Relaxed structures from a DFT study of Ni(CH2CHCH2)2 adsorbed on Si-terminated NiSi2(111) precovered with 2.6 N(CH3)2 per nm²

They can include metastable forms and reference structures, such as a clean host or a free molecule. Learned potentials proposed many of the starting structures, and made any amorphous part.

A slab (C12H28N3Ni37Si72), relaxed in rev-vdW-DF2 with the first 54 atoms held:
152
Lattice="11.5344 0 0 -5.7672 9.9891 0 0 0 27.5" pbc="T T F"
Si 0 2.22 6
Si 3.845 2.22 6
Si 7.69 2.22 6
Si -1.922 5.55 6
Si 1.922 5.55 6
Si 5.767 5.55 6
Si -3.845 8.879 6
Si 0 8.879 6
Si 3.845 8.879 6
Ni 1.922 1.11 6.785
Ni 5.767 1.11 6.785
Ni 9.612 1.11 6.785
Ni 0 4.44 6.785
Ni 3.845 4.44 6.785
Ni 7.69 4.44 6.785
Ni -1.922 7.769 6.785
Ni 1.922 7.769 6.785
Ni 5.767 7.769 6.785
Si 0 0 7.57
Si 3.845 0 7.57
Si 7.69 0 7.57
Si -1.922 3.33 7.57
Si 1.922 3.33 7.57
Si 5.767 3.33 7.57
Si -3.845 6.659 7.57
Si 0 6.659 7.57
Si 3.845 6.659 7.57
Si 1.922 1.11 9.139
Si 5.767 1.11 9.139
Si 9.612 1.11 9.139
Si 0 4.44 9.139
Si 3.845 4.44 9.139
Si 7.69 4.44 9.139
Si -1.922 7.769 9.139
Si 1.922 7.769 9.139
Si 5.767 7.769 9.139
Ni 0 0 9.924
Ni 3.845 0 9.924
Ni 7.69 0 9.924
Ni -1.922 3.33 9.924
Ni 1.922 3.33 9.924
Ni 5.767 3.33 9.924
Ni -3.845 6.659 9.924
Ni 0 6.659 9.924
Ni 3.845 6.659 9.924
Si 0 2.22 10.709
Si 3.845 2.22 10.709
Si 7.69 2.22 10.709
Si -1.922 5.55 10.709
Si 1.922 5.55 10.709
Si 5.767 5.55 10.709
Si -3.845 8.879 10.709
Si 0 8.879 10.709
Si 3.845 8.879 10.709
Si -1.894 3.309 12.284
Si 1.945 3.31 12.285
Si 5.802 3.313 12.293
Si -3.828 6.647 12.286
Si 0.034 6.643 12.283
Si 3.874 6.648 12.3
Si -5.752 9.971 12.293
Si -1.896 9.969 12.285
Si 1.965 9.966 12.297
Ni 0.017 2.2 13.049
Ni 3.876 2.199 13.034
Ni 7.733 2.193 13.047
Ni -1.891 5.535 13.021
Ni 1.95 5.53 13.038
Ni -3.832 8.862 13.039
Ni 0.04 8.86 13.04
Ni 5.796 5.539 13.053
Ni 3.88 8.858 13.065
Si 1.941 1.092 13.838
Si 5.808 1.094 13.835
Si 0.025 4.422 13.833
Si 3.877 4.427 13.825
Si 7.721 4.417 13.824
Si -1.899 7.756 13.791
Si 9.646 1.082 13.919
Si 1.958 7.749 13.862
Si 5.793 7.756 13.912
Si 3.906 2.194 15.438
Si -1.886 5.522 15.417
Si 0.035 2.184 15.481
Si 7.756 2.166 15.495
Si 1.963 5.516 15.487
Si 5.808 5.536 15.498
Si 0.048 8.829 15.478
Si -3.838 8.86 15.468
Si 3.881 8.849 15.59
Ni -1.923 7.753 16.036
Ni 1.977 1.098 16.096
Ni 5.822 1.064 16.098
Ni 0.035 4.402 16.1
Ni 3.876 4.41 16.076
Ni 7.722 4.39 16.076
Ni 1.964 7.714 16.123
Ni 9.662 1.081 16.222
Ni 5.825 7.74 16.208
Si -1.889 9.971 16.846
Si 1.972 3.307 16.901
Si 5.814 3.301 16.913
Si -0.018 6.626 16.904
Si -1.902 3.372 16.985
Si -3.735 6.554 16.995
Si 3.908 6.629 17.054
Si -5.696 9.978 17.057
Si 1.897 9.954 17.07
Ni 8.514 4.838 18.453
N 0.38 0.157 18.782
C 5.664 3.497 18.83
H 2.029 5.468 18.774
N 3.892 6.456 18.799
C -0.482 6.782 18.773
N 1.761 9.871 18.814
H 8.074 2.12 18.946
H 4.928 4.303 18.948
H -1.069 7.71 18.854
H -4.028 8.536 18.858
H 5.47 0.311 18.974
H -0.845 1.85 19.034
H 3.799 9.362 19.049
H 5.844 7.156 19.114
H 5.187 2.565 19.184
H 0.459 6.942 19.325
C -1.223 5.638 19.38
C -4.286 9.448 19.417
H 2.393 0.093 19.463
C 0.03 1.372 19.497
H 0.867 2.104 19.491
C 8.055 3.035 19.544
H -0.642 4.716 19.503
C 2.804 5.787 19.485
C 6.333 0.078 19.613
C 6.911 3.806 19.586
C 2.897 9.531 19.648
C 4.968 6.841 19.693
H 3.163 4.88 20.014
C -2.381 5.804 20.141
H 2.338 6.445 20.244
H -2.814 6.805 20.233
H 2.684 8.617 20.234
H 0.33 9.157 20.197
H 6.48 0.906 20.334
H 8.814 3.104 20.327
H 5.26 5.99 20.336
H 8.874 0.355 20.371
H 6.823 4.567 20.367
H 4.671 7.67 20.363
H -4.557 9.163 20.451
H -0.209 1.138 20.551
H -2.616 5.119 20.959

A slab (C12H28N3Ni37Si72), relaxed in rev-vdW-DF2 with the first 54 atoms held:
152
Lattice="11.5344 0 0 -5.7672 9.9891 0 0 0 27.5" pbc="T T F"
Si 0 2.22 6
Si 3.845 2.22 6
Si 7.69 2.22 6
Si -1.922 5.55 6
Si 1.922 5.55 6
Si 5.767 5.55 6
Si -3.845 8.879 6
Si 0 8.879 6
Si 3.845 8.879 6
Ni 1.922 1.11 6.785
Ni 5.767 1.11 6.785
Ni 9.612 1.11 6.785
Ni 0 4.44 6.785
Ni 3.845 4.44 6.785
Ni 7.69 4.44 6.785
Ni -1.922 7.769 6.785
Ni 1.922 7.769 6.785
Ni 5.767 7.769 6.785
Si 0 0 7.57
Si 3.845 0 7.57
Si 7.69 0 7.57
Si -1.922 3.33 7.57
Si 1.922 3.33 7.57
Si 5.767 3.33 7.57
Si -3.845 6.659 7.57
Si 0 6.659 7.57
Si 3.845 6.659 7.57
Si 1.922 1.11 9.139
Si 5.767 1.11 9.139
Si 9.612 1.11 9.139
Si 0 4.44 9.139
Si 3.845 4.44 9.139
Si 7.69 4.44 9.139
Si -1.922 7.769 9.139
Si 1.922 7.769 9.139
Si 5.767 7.769 9.139
Ni 0 0 9.924
Ni 3.845 0 9.924
Ni 7.69 0 9.924
Ni -1.922 3.33 9.924
Ni 1.922 3.33 9.924
Ni 5.767 3.33 9.924
Ni -3.845 6.659 9.924
Ni 0 6.659 9.924
Ni 3.845 6.659 9.924
Si 0 2.22 10.709
Si 3.845 2.22 10.709
Si 7.69 2.22 10.709
Si -1.922 5.55 10.709
Si 1.922 5.55 10.709
Si 5.767 5.55 10.709
Si -3.845 8.879 10.709
Si 0 8.879 10.709
Si 3.845 8.879 10.709
Si -1.892 3.308 12.286
Si 1.94 3.307 12.295
Si 5.793 3.305 12.29
Si -3.82 6.641 12.28
Si 0.032 6.649 12.28
Si 3.874 6.646 12.288
Si -5.75 9.969 12.292
Si -1.903 9.97 12.286
Si 1.961 9.97 12.293
Ni 7.728 2.197 13.037
Ni -1.88 5.533 13.027
Ni 1.949 5.536 13.03
Ni 5.799 5.535 13.043
Ni -3.832 8.856 13.036
Ni 0.032 8.871 13.037
Ni 0.014 2.194 13.052
Ni 3.867 2.192 13.052
Ni 3.881 8.855 13.068
Si 0.037 4.413 13.843
Si 3.869 4.419 13.809
Si 7.723 4.416 13.821
Si -1.899 7.759 13.796
Si 1.944 7.756 13.846
Si 1.932 1.085 13.864
Si 5.807 1.097 13.858
Si 9.634 1.081 13.904
Si 5.799 7.753 13.897
Si -1.867 5.507 15.431
Si 5.815 5.527 15.449
Si 0.019 2.16 15.529
Si 3.887 2.183 15.489
Si 7.74 2.169 15.48
Si 1.954 5.502 15.477
Si -3.828 8.849 15.468
Si 0.037 8.844 15.468
Si 3.88 8.841 15.532
Ni -1.913 7.743 16.043
Ni 1.957 1.071 16.131
Ni 5.816 1.074 16.134
Ni 0.057 4.376 16.11
Ni 3.875 4.416 16.051
Ni 7.733 4.389 16.068
Ni 1.951 7.721 16.104
Ni 9.623 1.069 16.193
Ni 5.832 7.728 16.195
Si 5.812 3.323 16.904
Si -0.005 6.616 16.896
Si 3.865 6.613 16.904
Si -1.898 9.95 16.891
Si 1.978 3.249 17.024
Si -1.901 3.362 16.992
Si -3.744 6.555 16.977
Si 1.884 9.929 17.078
Si 5.776 9.952 17.059
Ni 8.521 4.871 18.443
N 0.024 0.014 18.805
N 2.16 3.309 18.77
C 5.626 3.697 18.792
H 4.956 4.569 18.83
H 2 5.409 18.785
C -0.432 6.771 18.77
N 1.776 9.727 18.821
H -0.968 7.728 18.869
H 3.619 8.694 18.947
H 7.946 2.209 18.957
H -4.542 8.288 18.976
H 5.687 0.699 19.057
H 9.868 1.231 19.146
H 2.487 1.256 19.063
H 5.07 2.842 19.212
H 0.52 6.869 19.319
C -1.229 5.66 19.37
C 10.879 1.075 19.544
H -0.124 2.042 19.485
C 2.16 4.574 19.48
H -0.687 4.718 19.506
C 2.722 8.897 19.548
C 2.482 2.192 19.636
C 7.967 3.125 19.553
C 6.867 3.958 19.572
C -4.987 9.066 19.615
C 6.424 0.144 19.654
H 2.271 7.926 19.836
H 3.13 4.745 19.989
H 3.473 2.322 20.112
C -2.385 5.871 20.12
H 0.149 9.255 20.096
H -2.792 6.885 20.19
H -4.172 9.557 20.179
H 8.719 3.15 20.346
H 1.37 4.6 20.256
H 6.79 4.73 20.344
H 5.888 8.558 20.347
H 6.768 0.787 20.488
H 1.746 2.104 20.458
H 3.039 9.403 20.479
H 10.797 0.79 20.605
H -2.65 5.204 20.944

A slab (C12H28N3Ni37Si72), relaxed in rev-vdW-DF2 with the first 54 atoms held:
152
Lattice="11.5344 0 0 -5.7672 9.9891 0 0 0 35" pbc="T T F"
Si 0 2.22 6
Si 3.845 2.22 6
Si 7.69 2.22 6
Si -1.922 5.55 6
Si 1.922 5.55 6
Si 5.767 5.55 6
Si -3.845 8.879 6
Si 0 8.879 6
Si 3.845 8.879 6
Ni 1.922 1.11 6.785
Ni 5.767 1.11 6.785
Ni 9.612 1.11 6.785
Ni 0 4.44 6.785
Ni 3.845 4.44 6.785
Ni 7.69 4.44 6.785
Ni -1.922 7.769 6.785
Ni 1.922 7.769 6.785
Ni 5.767 7.769 6.785
Si 0 0 7.57
Si 3.845 0 7.57
Si 7.69 0 7.57
Si -1.922 3.33 7.57
Si 1.922 3.33 7.57
Si 5.767 3.33 7.57
Si -3.845 6.659 7.57
Si 0 6.659 7.57
Si 3.845 6.659 7.57
Si 1.922 1.11 9.139
Si 5.767 1.11 9.139
Si 9.612 1.11 9.139
Si 0 4.44 9.139
Si 3.845 4.44 9.139
Si 7.69 4.44 9.139
Si -1.922 7.769 9.139
Si 1.922 7.769 9.139
Si 5.767 7.769 9.139
Ni 0 0 9.924
Ni 3.845 0 9.924
Ni 7.69 0 9.924
Ni -1.922 3.33 9.924
Ni 1.922 3.33 9.924
Ni 5.767 3.33 9.924
Ni -3.845 6.659 9.924
Ni 0 6.659 9.924
Ni 3.845 6.659 9.924
Si 0 2.22 10.709
Si 3.845 2.22 10.709
Si 7.69 2.22 10.709
Si -1.922 5.55 10.709
Si 1.922 5.55 10.709
Si 5.767 5.55 10.709
Si -3.845 8.879 10.709
Si 0 8.879 10.709
Si 3.845 8.879 10.709
Si -1.894 3.313 12.281
Si 1.948 3.309 12.278
Si 5.794 3.313 12.283
Si -3.811 6.642 12.278
Si 0.028 6.643 12.282
Si 3.874 6.644 12.278
Si -5.738 9.973 12.283
Si -1.894 9.973 12.274
Si 1.948 9.977 12.278
Ni 3.869 2.197 13.049
Ni 1.954 5.529 13.047
Ni 5.8 5.536 13.048
Ni -3.807 8.86 13.049
Ni 0.028 8.869 13.048
Ni 3.871 8.864 13.047
Ni 0.029 2.202 13.058
Ni 7.718 2.204 13.059
Ni -1.891 5.531 13.059
Si 1.949 7.749 13.85
Si 1.949 1.086 13.868
Si 5.796 1.097 13.867
Si 9.642 1.091 13.863
Si 0.033 4.422 13.863
Si 3.88 4.418 13.851
Si 7.72 4.423 13.865
Si -1.885 7.75 13.868
Si 5.799 7.759 13.852
Si 0.043 2.173 15.477
Si 3.88 2.181 15.457
Si 7.728 2.207 15.478
Si -1.853 5.522 15.479
Si 1.969 5.512 15.453
Si 5.828 5.523 15.455
Si -3.777 8.842 15.458
Si 0.05 8.869 15.456
Si 3.891 8.86 15.454
Ni 9.642 1.083 16.136
Ni 0.06 4.393 16.135
Ni 3.906 4.406 16.131
Ni 7.749 4.427 16.138
Ni 1.963 7.734 16.128
Ni 5.818 7.756 16.132
Ni 1.966 1.067 16.156
Ni 5.808 1.094 16.154
Ni -1.855 7.741 16.157
Si 3.894 6.633 16.846
Si -1.873 3.302 16.93
Si 1.986 3.305 16.91
Si -3.806 6.645 16.91
Si 1.964 9.946 16.905
Si -1.874 9.962 16.938
Si 5.788 3.295 17.018
Si 0.062 6.657 17.017
Si -5.7 9.946 17.02
N 11.457 0.026 18.759
N 5.901 3.375 18.759
N 0.074 6.499 18.755
H 4.643 8.194 18.94
H 6.954 1.56 18.977
H 1.031 1.804 19.006
H 4.791 5.156 18.956
H -2.024 6.422 18.96
H 2.168 6.633 18.962
C 0.238 1.231 19.508
C 6.814 2.519 19.498
C 5.561 4.582 19.492
C -1.115 6.093 19.485
C 1.297 6.216 19.49
C 4.769 9.148 19.475
H -0.648 1.893 19.618
H 7.811 2.992 19.626
H -1.165 4.99 19.607
H 1.457 5.126 19.62
H 6.444 5.24 19.637
H 3.767 9.612 19.59
H 0.591 0.961 20.519
H 6.402 2.311 20.502
H 5.165 4.316 20.489
H -1.109 6.546 20.492
H 1.242 6.672 20.494
H 5.165 8.931 20.483
H 1.851 2.457 22.202
H -0.417 3.448 22.344
H 2.635 4.106 22.476
C 1.737 3.483 22.555
C 0.453 4.075 22.576
C 0.242 5.313 23.228
H 1.013 6.091 23.203
H -0.777 5.673 23.381
Ni 1.126 3.952 24.42
H 3.018 2.209 25.428
H 1.226 1.815 25.639
C 2.008 2.581 25.601
C 1.824 3.823 26.252
C 0.55 4.435 26.288
H -0.356 3.827 26.385
H 2.706 4.438 26.463
H 0.46 5.464 26.638

A slab (C12H28N3Ni37Si72), relaxed in rev-vdW-DF2 with the first 54 atoms held:
152
Lattice="11.5344 0 0 -5.7672 9.9891 0 0 0 35" pbc="T T F"
Si 0 2.22 6
Si 3.845 2.22 6
Si 7.69 2.22 6
Si -1.922 5.55 6
Si 1.922 5.55 6
Si 5.767 5.55 6
Si -3.845 8.879 6
Si 0 8.879 6
Si 3.845 8.879 6
Ni 1.922 1.11 6.785
Ni 5.767 1.11 6.785
Ni 9.612 1.11 6.785
Ni 0 4.44 6.785
Ni 3.845 4.44 6.785
Ni 7.69 4.44 6.785
Ni -1.922 7.769 6.785
Ni 1.922 7.769 6.785
Ni 5.767 7.769 6.785
Si 0 0 7.57
Si 3.845 0 7.57
Si 7.69 0 7.57
Si -1.922 3.33 7.57
Si 1.922 3.33 7.57
Si 5.767 3.33 7.57
Si -3.845 6.659 7.57
Si 0 6.659 7.57
Si 3.845 6.659 7.57
Si 1.922 1.11 9.139
Si 5.767 1.11 9.139
Si 9.612 1.11 9.139
Si 0 4.44 9.139
Si 3.845 4.44 9.139
Si 7.69 4.44 9.139
Si -1.922 7.769 9.139
Si 1.922 7.769 9.139
Si 5.767 7.769 9.139
Ni 0 0 9.924
Ni 3.845 0 9.924
Ni 7.69 0 9.924
Ni -1.922 3.33 9.924
Ni 1.922 3.33 9.924
Ni 5.767 3.33 9.924
Ni -3.845 6.659 9.924
Ni 0 6.659 9.924
Ni 3.845 6.659 9.924
Si 0 2.22 10.709
Si 3.845 2.22 10.709
Si 7.69 2.22 10.709
Si -1.922 5.55 10.709
Si 1.922 5.55 10.709
Si 5.767 5.55 10.709
Si -3.845 8.879 10.709
Si 0 8.879 10.709
Si 3.845 8.879 10.709
Si -1.893 3.312 12.282
Si 1.949 3.308 12.278
Si 5.795 3.312 12.283
Si -3.81 6.641 12.278
Si 0.031 6.642 12.283
Si 3.875 6.643 12.278
Si -5.736 9.971 12.283
Si -1.892 9.971 12.275
Si 1.95 9.976 12.278
Ni 3.87 2.195 13.049
Ni 1.957 5.527 13.048
Ni 5.802 5.534 13.048
Ni -3.805 8.857 13.05
Ni 0.031 8.867 13.049
Ni 3.873 8.862 13.048
Ni 0.031 2.199 13.057
Ni 7.72 2.203 13.058
Ni -1.888 5.531 13.058
Si 1.951 1.084 13.868
Si 5.798 1.096 13.867
Si 9.644 1.089 13.861
Si 0.036 4.419 13.862
Si 3.883 4.416 13.853
Si 7.722 4.422 13.862
Si -1.882 7.748 13.869
Si 1.95 7.747 13.853
Si 5.801 7.757 13.853
Si 0.042 2.169 15.477
Si 3.878 2.179 15.458
Si 7.727 2.207 15.476
Si -1.849 5.522 15.476
Si 1.971 5.509 15.455
Si 5.828 5.522 15.456
Si -3.776 8.839 15.457
Si 0.052 8.868 15.457
Si 3.89 8.857 15.455
Ni 9.639 1.081 16.132
Ni 0.063 4.389 16.132
Ni 3.909 4.403 16.134
Ni 7.752 4.429 16.132
Ni 1.962 7.73 16.134
Ni 5.818 7.755 16.134
Ni 1.964 1.062 16.156
Ni 5.807 1.095 16.154
Ni -1.852 7.74 16.158
Si -1.873 3.302 16.926
Si 1.988 3.301 16.909
Si -3.804 6.643 16.909
Si 3.895 6.631 16.853
Si 1.965 9.945 16.907
Si -1.873 9.96 16.937
Si 5.795 3.294 17.019
Si 0.059 6.651 17.021
Si -5.705 9.941 17.02
N 11.437 0.037 18.759
N 5.944 3.383 18.756
N 0.068 6.474 18.759
H 7.009 1.574 18.965
H 0.909 1.878 18.965
H 4.806 5.144 18.985
H -2.031 6.449 18.973
H 2.163 6.56 18.969
H 4.733 8.15 18.986
C 0.145 1.276 19.479
C 6.886 2.541 19.477
C 5.618 4.596 19.488
C -1.129 6.084 19.486
C 1.284 6.141 19.481
C 4.784 9.13 19.485
H -0.777 1.89 19.567
H 7.886 3.017 19.561
H -1.21 4.981 19.585
H 1.426 5.043 19.568
H 6.493 5.275 19.573
H 3.752 9.535 19.555
H 0.508 1.052 20.498
H 6.516 2.35 20.499
H 5.286 4.337 20.508
H -1.109 6.518 20.502
H 1.24 6.563 20.501
H 5.165 8.979 20.511
H 9.618 1.376 22.542
H -0.479 3.387 22.692
C 9.154 2.345 22.767
H -1.957 4.485 22.844
C -1.543 3.472 22.917
H 7.228 3.276 23.202
H 7.257 1.432 23.293
C 7.828 2.361 23.26
Ni 9.17 2.866 24.662
H -0.433 2.442 26.128
C -1.022 3.364 26.079
H -0.442 4.287 26.056
C 8.335 2.271 26.383
H 8.733 1.255 26.471
H 7.268 2.371 26.587
C 9.182 3.392 26.552
H 8.725 4.364 26.77

A slab (C6H18N3Ni36Si72), relaxed in rev-vdW-DF2 with the first 54 atoms held:
135
Lattice="11.5344 0 0 -5.7672 9.9891 0 0 0 27.5" pbc="T T F"
Si 0 2.22 6
Si 3.845 2.22 6
Si 7.69 2.22 6
Si -1.922 5.55 6
Si 1.922 5.55 6
Si 5.767 5.55 6
Si -3.845 8.879 6
Si 0 8.879 6
Si 3.845 8.879 6
Ni 1.922 1.11 6.785
Ni 5.767 1.11 6.785
Ni 9.612 1.11 6.785
Ni 0 4.44 6.785
Ni 3.845 4.44 6.785
Ni 7.69 4.44 6.785
Ni -1.922 7.769 6.785
Ni 1.922 7.769 6.785
Ni 5.767 7.769 6.785
Si 0 0 7.57
Si 3.845 0 7.57
Si 7.69 0 7.57
Si -1.922 3.33 7.57
Si 1.922 3.33 7.57
Si 5.767 3.33 7.57
Si -3.845 6.659 7.57
Si 0 6.659 7.57
Si 3.845 6.659 7.57
Si 1.922 1.11 9.139
Si 5.767 1.11 9.139
Si 9.612 1.11 9.139
Si 0 4.44 9.139
Si 3.845 4.44 9.139
Si 7.69 4.44 9.139
Si -1.922 7.769 9.139
Si 1.922 7.769 9.139
Si 5.767 7.769 9.139
Ni 0 0 9.924
Ni 3.845 0 9.924
Ni 7.69 0 9.924
Ni -1.922 3.33 9.924
Ni 1.922 3.33 9.924
Ni 5.767 3.33 9.924
Ni -3.845 6.659 9.924
Ni 0 6.659 9.924
Ni 3.845 6.659 9.924
Si 0 2.22 10.709
Si 3.845 2.22 10.709
Si 7.69 2.22 10.709
Si -1.922 5.55 10.709
Si 1.922 5.55 10.709
Si 5.767 5.55 10.709
Si -3.845 8.879 10.709
Si 0 8.879 10.709
Si 3.845 8.879 10.709
Si -1.892 3.308 12.281
Si 1.949 3.311 12.274
Si 5.801 3.315 12.274
Si -3.819 6.643 12.28
Si 0.033 6.643 12.281
Si 3.876 6.645 12.284
Si -5.741 9.97 12.284
Si -1.891 9.966 12.274
Si 1.956 9.968 12.284
Ni 3.878 2.199 13.047
Ni -1.891 5.531 13.044
Ni 3.877 8.86 13.047
Ni 0.034 2.198 13.061
Ni 7.721 2.199 13.055
Ni 1.957 5.528 13.055
Ni 5.796 5.531 13.061
Ni -3.814 8.863 13.055
Ni 0.035 8.861 13.061
Si 1.954 1.089 13.849
Si 5.804 1.086 13.847
Si 0.033 4.418 13.85
Si 3.879 4.421 13.849
Si 7.722 4.419 13.848
Si -1.888 7.75 13.848
Si 9.645 1.083 13.864
Si 1.963 7.75 13.865
Si 5.796 7.753 13.864
Si 3.896 2.189 15.422
Si -1.867 5.517 15.421
Si 0.044 2.175 15.473
Si 7.736 2.183 15.461
Si 1.982 5.516 15.461
Si 5.816 5.53 15.469
Si 0.068 8.847 15.473
Si 3.9 8.847 15.509
Si -3.791 8.852 15.458
Ni 1.976 1.085 16.129
Ni 5.81 1.075 16.127
Ni 9.653 1.077 16.147
Ni 0.048 4.404 16.145
Ni 3.907 4.404 16.128
Ni 7.745 4.415 16.144
Ni -1.863 7.732 16.144
Ni 1.982 7.729 16.148
Ni 5.827 7.746 16.147
Si -1.881 3.294 16.875
Si 1.991 3.298 16.88
Si 5.81 3.285 16.879
Si -3.792 6.638 16.873
Si 0.06 6.623 16.877
Si -1.879 9.972 16.878
Si 3.896 6.652 17.023
Si -5.734 9.941 17.023
Si 1.996 9.949 17.025
N 7.563 0.017 18.758
N 0.166 0.097 18.757
H -0.229 2.173 18.784
H 5.941 5.761 18.787
N 3.947 6.461 18.757
H 0.202 8.617 18.787
H 9.106 1.403 19.08
H 1.98 7.121 19.078
H 6.354 8.054 19.081
C 0.249 1.395 19.399
C 5.028 5.738 19.401
C 0.632 9.424 19.401
H 5.604 0.19 19.568
C 8.238 0.986 19.603
H 1.301 1.7 19.571
H 4.764 4.674 19.572
C 2.774 6.58 19.605
C -5.111 9.014 19.606
H 7.562 1.819 19.882
H 2.385 5.584 19.898
H -4.054 9.179 19.896
H -0.264 1.369 20.378
H 5.26 6.195 20.38
H 0.912 8.998 20.381
H 8.585 0.502 20.535
H 3.026 7.133 20.529
H 5.821 8.955 20.532
